DFT results

An O atom (bonded to 1 In and 2 Ga; 2.69 Å from the defect) at an O vacancy holding two H (charge 0; as two H on metals; the missing O was bonded to 2 In, 1 Ga and 1 Zn; nearest metals In at 1.6 Å, Ga at 1.8 Å, Zn at 2.7 Å, In at 3.3 Å and Ga at 3.8 Å) in In-Ga-Zn oxide (amorphous, 1:3:2 metal atomic ratio) was studied in LAK on r2SCAN geometries (remark: such values missed their lab check; a learned potential made the glass; the structure isn't a minimum in HSE06; includes a lasting rearrangement of the glass), where its quadrupole coupling C_Q of ¹⁷O equals 3.71 MHz.